DFT results

- clean Rh(111), surface Rh atom (bonded to H and 9 Rh; level with the adsorbate-free surface's top heavy atom; one of 4 alike) beside reacted SiH3 (split into SiH (on Rh) and 2 × H (on Rh)), coverage = 1.01/nm2: PBEsol ΔSCF on r2SCAN+rVV10 geometries (remark: its lab check passed, but had no case like this; other products may be lower) binding energy Eb of the rhodium 3d5/2 level with respect to the Fermi energy after calibration to one experimental line 306.80 eV, Rh 3d5/2 binding energy shift relative to the substrate peak -0.41 eV